Within r²SCAN molecular dynamics, the recoil ejection of MoCl from the surface of monolayer of MoS2, then modified (S replaced by Cl: 1.4 per nm²) (kick along the outward normal to the group MoCl as a whole with ligands that it shared with its neighbours, which has 5 Mo-S and 2 Cl-Mo bonds to the surface and whose Mo lies 1.77 Å below the highest atom, 1.40 nm² cell at 0 K) (remark: not checked against measurements) is found to have an outward kinetic energy left to the MoCl once it has escaped (estimated after a recoil of 15.32 eV) of 0.49 eV.